Calculations on tetragonal yttrium zirconium titanium phosphide YZrTi$_{2}$P$_{2}$ (space group I4mm) with r2SCAN meta-GGA yield a min. optical phonon freq. at Γ (imag. as negative) of 149.9 cm-1. With MACE-MPA-0 (machine-learned potential), we obtain for HgTe (space group P3221) (+3.6% shear strain between [11-20] and [0001]) a min. optical phonon freq. at Γ (imag. as negative) of 22.44 cm-1. With DFT (PBEsol), we obtain for tetragonal strontium hafnate (-1.5% biaxial strain in the (110) plane) a min. optical phonon freq. at Γ (imag. as negative) of -100.7 cm-1, an average high-frequency dielectric constant of 4.489 and a directionally averaged long-wavelength refractive index of 2.119. Calculations on Zr3Ti2NbN6 (space group P3m1) with MACE-MPA-0 (machine-learned potential) yield a min. optical phonon freq. at Γ (imag. as negative) of 83.59 cm-1. With HSE06 hybrid DFT, we obtain for trigonal silver aluminum sulfide (AgAlS$_{2}$) (space group P3m1) (+0.5% biaxial strain in the (10-10) plane) a min. optical phonon freq. at Γ (imag. as negative) of 27.81 cm-1. Calculations on tetragonal IrIn$_{6}$ intermetallic (space group P4/mmm) (at 2 GPa) with DFT (PBEsol) yield a min. optical phonon freq. at Γ (imag. as negative) of 38.10 cm-1. With DFT (PBEsol), we obtain for cubic ordered MgTe$_{0.25}$Se$_{0.75}$ (space group Pm$\bar{3}$m) (+2% biaxial strain in the (111) plane) a min. optical phonon freq. at Γ (imag. as negative) of 49.39 cm-1. Calculations on TaMnIrAl (space group F-43m) (-0.75% uniaxial strain along [111]) with DFT-LDA yield a min. optical phonon freq. at Γ (imag. as negative) of 174.0 cm-1. Calculations on tetragonal rubidium gallium bromide Rb$_{4}$GaBr$_{5}$ (space group I4) with HSE06 hybrid DFT yield a min. optical phonon freq. at Γ (imag. as negative) of 27.32 cm-1. With DFT (PBEsol), we obtain for CuAgIn2Se2Te2 (space group P1) (+2.25% shear strain between [010] and [100]) a min. optical phonon freq. at Γ (imag. as negative) of 40.05 cm-1. Calculations on orthorhombic magnesium mercury oxide Mg$_{2}$HgO$_{3}$ (space group Pmmm) with PET-OMAD-S (machine-learned potential) yield a min. optical phonon freq. at Γ (imag. as negative) of -72.77 cm-1. Calculations on tetragonal lithium zinc tin sulfide Li$_{2}$ZnSnS$_{4}$ (space group I$\bar{4}$2m) with DFT-LDA yield a min. optical phonon freq. at Γ (imag. as negative) of 90.82 cm-1. With r2SCAN meta-GGA, we obtain for Lu2AsBi (space group R-3m) (+1.2% biaxial strain in the (0001) plane) a min. optical phonon freq. at Γ (imag. as negative) of 82.66 cm-1. With PET-MAD-S 1.6 (machine-learned potential), we obtain for trigonal hafnium titanium zirconium nitride Hf$_{2}$Ti$_{3}$ZrN$_{6}$ (space group P$\bar{3}$m1) a min. optical phonon freq. at Γ (imag. as negative) of 77.07 cm-1. Calculations on monoclinic strontium gallium oxide SrGa$_{4}$O$_{7}$ (space group C2/c) (+1.5% uniaxial strain along [010]) with DFT (PBEsol) yield a min. optical phonon freq. at Γ (imag. as negative) of 71.74 cm-1, an average high-frequency dielectric constant of 3.383 and a directionally averaged long-wavelength refractive index of 1.839. With SevenNet-l3i5 (machine-learned potential), we obtain for orthorhombic V$_{5}$Pt intermetallic (space group Cmmm) a min. optical phonon freq. at Γ (imag. as negative) of 73.39 cm-1.